LiAuS₂ (P1̄), P1̄-type order, 64% pairs of dissimilar atoms
functional: SevenNet-l3i5 (machine-learned potential)
Voigt–Reuss–Hill shear modulus: 6.68 GPa
aggregate Young's modulus Y (VRH): 17.61 GPa
highest phonon frequency at q = 0 for the cell used in the calculation: 411.8 cm⁻¹
ΔE relative to the C2/c configuration: -0.922 meV atom⁻¹